DFT results

MgO(111) after surface hydroxylation, with 13.1 OH/nm² in bridging positions, surface O atom (bonded to 2 H and 3 Mg; donating 2 H bonds to O; 0.3 Å above the adsorbate-free surface's top heavy atom) beside reacted WF6 (split into F5OW (with O from the slab, with no bond to the surface) and F (on Mg)), coverage 1.09 per nm²
functional: HSE06 ΔSCF on r2SCAN+rVV10 geometries
remark: its lab check passed, but had no case like this; other products may be lower
core-level O 1s binding energy (from the vacuum level of the adsorbate-free surface, calibrated to one measured line): 536.37 eV
core-level O 1s binding-energy shift (relative to the substrate's own line): 4.28 eV

HfO2(001) (monoclinic, clean surface), surface O atom (bonded to 4 Hf; 2.9 Å below the adsorbate-free surface's top heavy atom) beside reacted B2H6 (split into BH2 (on Hf and O) and BH4 (on Hf)), coverage 0.95 per nm²
functional: r2SCAN ΔSCF on r2SCAN+rVV10 geometries
remark: its lab check passed, but had no case like this; the surface is metastable, as it has a lower form; other products may be lower
core-level O 1s binding energy (from the vacuum level of the adsorbate-free surface, calibrated to one measured line): 535.90 eV
core-level O 1s binding-energy shift (relative to the substrate's own line): -0.14 eV
initial-state part of the O 1s shift (relative to the substrate's own line): -0.15 eV
final-state (screening) part of the O 1s shift (relative to the substrate's own line): 0.01 eV

bare amorphous Al2O3, surface O atom (bonded to H and 2 Al; level with the adsorbate-free surface's top heavy atom) beside reacted EtSH (split into C2H5S (on Al) and H (on O)), coverage 0.90 per nm²
functional: HSE06 ΔSCF on r2SCAN+rVV10 geometries
remark: its lab check passed, but had no case like this; one small patch, and a learned potential made the glass; other products may be lower
core-level O 1s binding energy (from the vacuum level of the adsorbate-free surface, calibrated to one measured line): 538.78 eV
core-level O 1s binding-energy shift (relative to the substrate's own line): 1.96 eV

bare GaN(10-10), O atom (bonded to C, and to Ga of the surface) of intact adsorbed Mo(CO)6, coverage 1.01 per nm²
functional: PBEsol ΔSCF on r2SCAN+rVV10 geometries
remark: its lab check passed, but had no case like this
core-level O 1s binding energy (from the vacuum level of the adsorbate-free surface, calibrated to one measured line): 536.97 eV

HfO2 (amorphous) between the (111) faces of two platinum electrodes, added O atom (bonded to 4 Pt at 2.00 to 2.07 Å; 2.9 Å into the electrode from the electrode's outer plane) at interstitial O (2.9 Å into the electrode from the electrode's outer plane) in a stack
functional: LAK ΔSCF on r2SCAN geometries
remark: atoms' shifts narrowly missed their lab check; one small model of the interface; the stack has a lower, rebuilt form; includes a wider rearrangement of the stack
core-level O 1s binding energy (from the Fermi level, calibrated to one measured line): 530.70 eV

amorphous SiO2 with 4.1 OH per nm², surface O atom (bonded to Si, and to Sn of the adsorbate; 0.1 Å above the adsorbate-free surface's top heavy atom; one of 2 alike) beside the adsorbed product of the step O-H* + O-SnCl3* → (O)2SnCl2* + HCl (earlier: SnCl4 binds at O-H and loses Cl as HCl), coverage 0.69 per nm²
functional: HSE06 ΔSCF on r2SCAN+rVV10 geometries
remark: its lab check passed, but had no case like this; one small patch, and a learned potential made the glass; the surface is metastable, as it has a lower form; the product may have lower forms
core-level O 1s binding energy (from the vacuum level of the adsorbate-free surface, calibrated to one measured line): 537.61 eV
core-level O 1s binding-energy shift (relative to the substrate's own line): -0.56 eV

hydroxylated wurtzite ZnO(0001) (5.6 bridging OH/nm²), surface O atom (bonded to H and 2 Zn; accepting an H bond from O; 0.2 Å above the adsorbate-free surface's top heavy atom) beside intact adsorbed H2O, coverage 0.92 per nm²
functional: HSE06 ΔSCF on r2SCAN+rVV10 geometries
remark: the slab has an unscreened polarization field; the slab's own field lowers the top's lines by roughly 0.2 eV against the substrate's; a bond of the surface opens
core-level O 1s binding energy (from the vacuum level of the adsorbate-free surface, calibrated to one measured line): 534.37 eV
core-level O 1s binding-energy shift (relative to the substrate's own line): 1.26 eV

clean β-Si3N4(0001) surface, O atom (bonded to C; one of 3 alike) of intact adsorbed W(CO)6, coverage 0.67 per nm²
functional: PBEsol ΔSCF on r2SCAN+rVV10 geometries
remark: its lab check passed, but had no case like this; the surface is metastable, as it has a lower form
core-level O 1s binding energy (from the vacuum level of the adsorbate-free surface, calibrated to one measured line): 536.85 eV